Q: What does DFT-HSE06 give for In on Hf's site next to N on O's site in monoclinic HfO2 (space group P21/c) (charge -1, spin 1/2, on the O site with 3 Hf at a mean 2.08 Å, about C1 symmetry, nucleus: O with 4 Hf at 2.14 to 2.26 Å, 2.99 Å from the atom with the most spin) (remark: this charge is never the stable one; the sign means little, as η is near 1)?
A: The quadrupolar coupling constant χ of oxygen-17 is -0.70 MHz and the η_Q is 0.90.